Relaxed structures from a DFT study of Cu substituting for Sc at the coincidence interface of Al3Sc(111) with N-terminated WC-type TaN(0001)

They can include metastable forms and reference structures, such as a clean host or a free molecule. Learned potentials proposed many of the starting structures, and made any amorphous part.

A slab (Al54CuN48Sc17Ta36), relaxed in r2SCAN with the first 36 atoms held:
156
Lattice="8.6688 5.0049 0 -8.6688 5.0049 0 0 0 34.59" pbc="T T F"
Ta 0 1.662 13.432
Ta -7.229 4.173 13.432
Ta -4.33 4.173 13.432
Ta -1.45 4.173 13.432
Ta 1.45 4.173 13.432
Ta 4.33 4.173 13.432
Ta 7.229 4.173 13.432
Ta -5.779 6.672 13.426
Ta -2.89 6.667 13.432
Ta 0 6.672 13.426
Ta 2.89 6.667 13.432
Ta 5.779 6.672 13.426
N -5.779 3.336 14.796
N 0 3.336 14.796
N 5.779 3.336 14.796
N -1.489 0.859 14.867
N 1.489 0.859 14.867
N -2.89 3.285 14.867
N 2.89 3.285 14.867
N -4.378 5.864 14.867
N -1.401 5.864 14.867
N 1.401 5.864 14.867
N 4.379 5.864 14.867
N 0 8.29 14.867
Al -4.363 2.518 16.003
Al -1.417 2.518 16.003
Al 1.417 2.518 16.003
Al 4.362 2.518 16.003
Al -5.779 4.972 16.003
Al 0 4.972 16.003
Al 5.779 4.972 16.003
Al -1.473 7.523 16.003
Al 1.473 7.523 16.003
Sc 0 -0.001 16.244
Sc -2.89 5.004 16.244
Sc 2.89 5.004 16.244
N -1.449 0.842 6.5
N 1.441 0.842 6.5
N -5.783 3.344 6.499
N -2.893 3.344 6.5
N -0.004 3.344 6.499
N 2.886 3.344 6.5
N 5.776 3.344 6.499
N -4.338 5.847 6.5
N -1.448 5.847 6.5
N 1.441 5.847 6.5
N 4.331 5.847 6.5
N -0.004 8.349 6.5
Ta -2.889 1.667 7.559
Ta 0.001 1.667 7.557
Ta -7.223 4.169 7.557
Ta -4.333 4.169 7.557
Ta -1.444 4.17 7.557
Ta 1.446 4.17 7.557
Ta 4.335 4.169 7.557
Ta -5.778 6.672 7.559
Ta -2.889 6.672 7.557
Ta 0.001 6.672 7.559
Ta 2.891 6.672 7.557
Ta -1.444 9.174 7.557
N -2.889 3.335 9.134
N 0.001 3.334 9.134
N 2.891 3.335 9.134
N -7.223 5.837 9.134
N -4.333 5.837 9.134
N -1.444 5.837 9.134
N 1.446 5.837 9.134
N 4.335 5.837 9.134
N 7.225 5.837 9.134
N -2.889 8.339 9.134
N 0.001 8.339 9.134
N 2.891 8.339 9.134
Ta -2.89 1.668 10.534
Ta 0 1.668 10.534
Ta 2.889 1.668 10.535
Ta -7.224 4.17 10.534
Ta -4.335 4.17 10.534
Ta -1.445 4.17 10.534
Ta 1.445 4.17 10.534
Ta 4.334 4.17 10.534
Ta 7.224 4.17 10.534
Ta -2.89 6.673 10.534
Ta 0 6.673 10.535
Ta 2.89 6.673 10.534
N -1.442 0.832 11.995
N -5.779 3.336 11.99
N -2.89 3.338 11.995
N 0 3.336 11.99
N 2.89 3.338 11.995
N 5.779 3.336 11.99
N -7.226 5.837 11.995
N -4.332 5.837 11.995
N -1.447 5.837 11.995
N 1.447 5.837 11.995
N 4.332 5.837 11.995
N 0 8.343 11.996
Sc 0 3.335 18.413
Sc -2.887 8.339 18.413
Sc 2.891 8.338 18.413
Al -1.467 0.847 18.531
Al 1.47 0.848 18.532
Al -2.89 3.302 18.524
Al 2.889 3.303 18.528
Al -4.358 5.853 18.534
Al -1.42 5.853 18.528
Al 1.423 5.851 18.532
Al 4.358 5.852 18.53
Al 0 8.306 18.524
Al -0.001 1.676 20.861
Sc 2.889 1.668 20.884
Al -4.341 4.164 20.861
Al -1.44 4.166 20.855
Al 1.441 4.169 20.861
Al 4.336 4.169 20.86
Al 7.216 4.167 20.856
Al -2.89 6.681 20.863
Sc -0.001 6.672 20.872
Al 2.889 6.68 20.86
Sc 5.779 6.672 20.871
Al 1.448 9.17 20.859
Sc -0.001 0.003 23.235
Al -4.343 2.507 23.224
Al -1.441 2.504 23.222
Al 1.441 2.503 23.246
Al 4.335 2.503 23.247
Al -5.782 5.002 23.242
Sc -2.894 5.008 23.234
Al 0.002 5.002 23.23
Sc 2.886 4.995 23.248
Al 5.773 5.001 23.228
Al -1.452 7.508 23.226
Al 1.449 7.512 23.226
Al -1.408 0.838 25.636
Al -2.91 3.379 25.631
Sc -0.041 3.365 25.55
Sc 5.811 3.366 25.55
Al -1.491 5.843 25.638
Al 1.464 5.817 25.643
Al 4.305 5.815 25.642
Sc 2.885 8.31 25.555
Al 0.011 8.385 25.635
Al 1.428 0.839 25.662
Al 2.887 3.312 25.741
Al -4.327 5.843 25.66
Cu -5.781 6.321 27.715
Sc -2.885 1.695 27.919
Sc -0.016 6.7 27.924
Al 0.047 1.645 28.003
Al -7.262 4.195 28.049
Al -4.306 4.196 28.047
Al 1.476 4.215 28.006
Al 4.295 4.21 28.003
Al -2.948 6.652 28.005
Al -1.479 4.214 28.075
Al 7.245 4.214 28.076
Al 2.885 6.663 28.096

A slab (Al54CuN48Sc17Ta36), relaxed in r2SCAN with the first 36 atoms held:
156
Lattice="8.6688 5.0049 0 -8.6688 5.0049 0 0 0 34.59" pbc="T T F"
Ta 0 1.662 13.432
Ta -7.229 4.173 13.432
Ta -4.33 4.173 13.432
Ta -1.45 4.173 13.432
Ta 1.45 4.173 13.432
Ta 4.33 4.173 13.432
Ta 7.229 4.173 13.432
Ta -5.779 6.672 13.426
Ta -2.89 6.667 13.432
Ta 0 6.672 13.426
Ta 2.89 6.667 13.432
Ta 5.779 6.672 13.426
N -5.779 3.336 14.796
N 0 3.336 14.796
N 5.779 3.336 14.796
N -1.489 0.859 14.867
N 1.489 0.859 14.867
N -2.89 3.285 14.867
N 2.89 3.285 14.867
N -4.378 5.864 14.867
N -1.401 5.864 14.867
N 1.401 5.864 14.867
N 4.379 5.864 14.867
N 0 8.29 14.867
Al -4.363 2.518 16.003
Al -1.417 2.518 16.003
Al 1.417 2.518 16.003
Al 4.362 2.518 16.003
Al -5.779 4.972 16.003
Al 0 4.972 16.003
Al 5.779 4.972 16.003
Al -1.473 7.523 16.003
Al 1.473 7.523 16.003
Sc 0 -0.001 16.244
Sc -2.89 5.004 16.244
Sc 2.89 5.004 16.244
Cu -2.896 5.014 5.405
N -2.894 3.346 6.449
N -4.34 5.846 6.447
N -1.451 5.844 6.448
N -1.445 0.847 6.487
N 1.441 0.834 6.487
N 2.892 3.348 6.487
N -5.773 3.357 6.503
N -0.017 3.353 6.504
N 1.438 5.84 6.488
N 4.323 5.852 6.487
N -2.897 8.332 6.502
N -0.014 8.353 6.486
Ta -2.889 1.671 7.544
Ta 0.009 1.671 7.548
Ta 1.447 4.16 7.55
Ta 4.344 4.177 7.548
Ta 7.215 4.176 7.547
Ta -5.777 6.671 7.537
Ta -0.003 6.672 7.541
Ta 2.882 6.677 7.548
Ta 1.443 9.163 7.548
Ta -4.332 4.167 7.625
Ta -1.444 4.169 7.625
Ta -2.889 6.671 7.625
N 1.445 0.834 9.131
N -5.775 3.336 9.14
N -2.889 3.335 9.13
N -0.002 3.336 9.14
N 2.888 3.334 9.132
N -4.333 5.837 9.129
N -1.444 5.837 9.13
N 1.447 5.839 9.132
N 4.337 5.835 9.132
N 7.224 5.835 9.132
N -2.889 8.335 9.14
N 0.004 8.338 9.132
Ta -0.001 1.667 10.532
Ta 2.887 1.669 10.529
Ta -7.224 4.171 10.532
Ta -4.335 4.17 10.543
Ta -1.444 4.17 10.543
Ta 1.445 4.171 10.532
Ta 4.333 4.17 10.532
Ta -2.89 6.673 10.543
Ta 0.003 6.674 10.53
Ta 2.89 6.671 10.532
Ta 5.779 6.669 10.53
Ta -1.444 9.175 10.531
N 1.443 0.832 11.993
N -2.89 3.336 11.996
N 0.002 3.335 11.991
N 2.89 3.338 11.993
N 5.779 3.338 11.991
N -4.334 5.838 11.996
N -1.445 5.838 11.996
N 1.448 5.837 11.994
N 4.332 5.836 11.994
N 7.227 5.836 11.994
N 0 8.343 11.994
N 2.888 8.34 11.991
Sc 0 3.336 18.413
Sc -2.889 8.34 18.414
Sc 2.89 8.339 18.414
Al -1.468 0.848 18.53
Al 1.471 0.85 18.531
Al -2.89 3.303 18.524
Al 2.889 3.303 18.529
Al -4.359 5.854 18.533
Al -1.42 5.854 18.528
Al 1.422 5.853 18.53
Al 4.36 5.854 18.528
Al 0 8.307 18.524
Sc -2.891 1.669 20.868
Al -0.001 1.677 20.863
Sc 2.889 1.669 20.876
Al -7.221 4.168 20.861
Al -4.341 4.167 20.863
Al -1.441 4.168 20.858
Al 1.439 4.168 20.862
Al 4.337 4.169 20.861
Al 7.217 4.168 20.859
Al -2.89 6.683 20.864
Sc -0.001 6.674 20.869
Al 2.89 6.682 20.86
Sc 0.003 0.007 23.245
Al -4.339 2.513 23.221
Al -1.437 2.505 23.22
Al 1.44 2.507 23.236
Al 4.336 2.505 23.237
Al -5.781 5.006 23.24
Sc -2.898 5.013 23.243
Al 0.003 5.001 23.225
Sc 2.886 5.001 23.247
Al 5.772 5.001 23.224
Al -1.455 7.508 23.223
Al 1.446 7.518 23.223
Sc -0.015 3.348 25.55
Sc 5.785 3.349 25.55
Sc 2.886 8.334 25.549
Al -1.422 0.83 25.624
Al -2.9 3.373 25.62
Al -1.479 5.835 25.626
Al 1.462 5.826 25.626
Al 4.307 5.825 25.624
Al 0 8.378 25.621
Al 1.466 0.854 25.744
Al 2.886 3.312 25.744
Al -4.365 5.859 25.74
Sc -2.897 1.68 27.913
Sc -0.007 6.685 27.916
Al -0.046 1.598 27.978
Al -4.253 4.189 27.976
Al 1.485 4.254 27.981
Al 4.283 4.254 27.98
Al -2.859 6.605 27.979
Al 1.349 9.189 27.978
Al -1.439 4.175 28.08
Al 7.202 4.176 28.083
Al 2.884 6.7 28.082
